DFT results

crystal  space group  case  theory  remark  ΔE_B(B 1s) relative to B_Mg (q = +1) [eV]
MgO  Fm-3m  B on Mg's site next to Ga on Mg's site, charge +2, atom: B with 3 O at 1.41 Å and 3 Mg at 2.44 Å, part of the defect  PBEsol ΔSCF on r2SCAN geometries  such values missed their lab check, which had only other elements  0.27